Calculated properties

rev-vdW-DF2//r²SCAN+rVV10 run on amorphous SiO₂ with 4.1 OH/nm², reaction O-H* + AlMe3 → O-AlMe2* + CH4 (AlMe3 = trimethylaluminium) at a full inhibitor layer of bis(dimethylamino)dimethylsilane (bound by SiMe2(NMe2)2 + H* → SiC4H12N* + C2H7N; 2.1 per nm²), less one molecule per cell,, slab cell with a surface area of 1.45 nm² (remark: not checked against measurements; one patch of a glass that a learned potential made; the reference layer relaxed to a lower form; the slab has a lower form) finished: ΔE_TS (vs. separated reactants) = -0.27 eV, activation barrier from the adsorbed state = 0.74 eV, change in transition-state energy due to the inhibitor (inhibited − uninhibited, most favorable site on each) = 0.52 eV, reaction energy from the separated reactants to the adsorbed products = -1.95 eV, energy of the separated products relative to the separated reactants = -1.80 eV